First-principles data

We ran DFT (r2SCAN) on an O atom (bonded to 1 In, 1 Ga and 1 Zn; 3.19 Å from the defect) at an O vacancy with one H 3.0 Å away (charge -1; as H on metal; the missing O was bonded to 2 Ga and 1 Zn; the metals nearest to the vacant site are Zn at 1.8 Å, In at 2.0 Å, In at 2.5 Å, Ga at 3.3 Å and Ga at 3.5 Å) in amorphous InGaZnO_x (In/Ga/Zn molar ratio 2/3/1) (remark: not checked against measurements; a learned potential made the glass; metals trap two of the electrons, and in HSE06 such forms are almost never as stable as charge +1; includes a lasting rearrangement of the glass; without the cell's charged background, about 0.2 eV higher per unit of positive charge; with the core hole its sign may differ) and found that its initial-state O 1s binding-energy shift (relative to its element's mean in the defect-free film) is -0.27 eV and its initial-state O 1s binding-energy shift (relative to the same atom without the defect) is -0.29 eV.

We ran DFT (r2SCAN) on an O atom (bonded to 1 Ga and 3 Zn; 2.98 Å from the defect) at an O vacancy holding two H (charge 0; as two H on metals; the missing O was bonded to 2 Ga and 1 Zn; nearest metals Zn at 1.7 Å, Ga at 2.3 Å, Ga at 2.3 Å, Zn at 3.4 Å and Ga at 3.4 Å) in amorphous Ga-Zn oxide (Ga:Zn = 1:2) (remark: not checked against measurements; a learned potential made the glass; with the core hole its sign may differ) and found that its initial-state O 1s binding-energy shift (relative to its element's mean in the defect-free film) is 0.29 eV and its initial-state O 1s binding-energy shift (relative to the same atom without the defect) is -0.13 eV.

We ran DFT (r2SCAN) on an O atom (bonded to 2 Ga and 1 Zn; 2.73 Å from the defect) at interstitial H (charge +1; as a hydroxyl; nearest metals Zn at 2.3 Å, Ga at 2.4 Å, Zn at 2.8 Å, Ga at 3.0 Å and Ga at 3.1 Å) in amorphous Ga-Zn oxide (Ga:Zn = 2:1) (remark: not checked against measurements; a learned potential made the glass; without the cell's charged background, about 0.2 eV higher per unit of positive charge; with the core hole its sign may differ) and found that its initial-state O 1s binding-energy shift (relative to its element's mean in the defect-free film) is 0.09 eV and its initial-state O 1s binding-energy shift (relative to the same atom without the defect) is 0.09 eV.

When an O atom (bonded to 1 In, 1 Ga and 2 Zn; 3.80 Å from the defect) at an O vacancy (charge +2; the missing O was bonded to 3 Ga; nearest metals Ga at 1.6 Å, Ga at 2.1 Å, Ga at 2.7 Å, Ga at 2.7 Å and In at 3.2 Å) in amorphous InGaZnO4 (cooled at 3 K/ps) is calculated with DFT (r2SCAN) (remark: not checked against measurements; a learned potential made the glass; includes a lasting rearrangement of the glass; without the cell's charged background, about 0.2 eV higher per unit of positive charge; with the core hole its sign may differ), the initial-state O 1s binding-energy shift (relative to its element's mean in the defect-free film) is 0.23 eV and the initial-state O 1s binding-energy shift (relative to the same atom without the defect) is -0.03 eV.

When an O atom (bonded to 2 In, 1 Ga and 1 Zn; 3.87 Å from the defect) at an O vacancy holding one H (charge -1; as H on metal; the missing O was bonded to 1 In, 1 Ga and 1 Zn; nearest metals Zn at 1.7 Å, Ga at 1.7 Å, In at 2.3 Å, In at 2.8 Å and Zn at 3.2 Å) in amorphous InGaZnO_x (In/Ga/Zn molar ratio 2/1/3) is calculated with DFT (r2SCAN) (remark: not checked against measurements; a learned potential made the glass; it may ionize in a larger cell; metals trap two of the electrons, and in HSE06 such forms are almost never as stable as charge +1; without the cell's charged background, about 0.2 eV higher per unit of positive charge; with the core hole its sign may differ), the initial-state O 1s binding-energy shift (relative to its element's mean in the defect-free film) is -0.15 eV and the initial-state O 1s binding-energy shift (relative to the same atom without the defect) is 0.03 eV.